Calculated properties

HfCoSi(100) in P4/nmm, No. 129, 11.1 Å thin film by HISS -> work function 4.04 eV
GdCuGa3 in I4mm, (100) surface, 4.1 Å film by hybrid DFT (HSE06) (remark: doubtful) -> work function 4.31 eV
Zr4CoGa(101) in P4/mcc, No. 124, 6.2 Å thin film by hybrid DFT (HSE06) -> work function 3.62 eV
CaNiGa2 in Cmcm, (001) surface, 13.8 Å film by DFT (PBEsol) -> work function 4.14 eV